DFT results

## Pd3MnMg2(10-10) [P-3m1], 3.8-Å-thick slab
hybrid DFT (HSE06) results
remark: not the ground state
work function: 3.93 eV